## ordered MnZr0.5Ti0.5O3 in R3, no. 146
MACE-MPA-0 (machine-learned potential) results
lowest Γ-point phonon frequency excluding acoustic modes (imaginary reported as negative): 130.8 cm-1

## ordered InTe0.5S0.5 in Fmmm, no. 69
GGA-PBEsol results
lowest Γ-point phonon frequency excluding acoustic modes (imaginary reported as negative): -41.35 cm-1

## AuCo3Sn4 in C2/m, no. 12
PET-OMat-S (machine-learned potential) results
lowest Γ-point phonon frequency excluding acoustic modes (imaginary reported as negative): 63.82 cm-1

## MgZnO2 in R-3m, +1% uniaxial strain along [1-100]
GGA-PBEsol results
lowest Γ-point phonon frequency excluding acoustic modes (imaginary reported as negative): 157.1 cm-1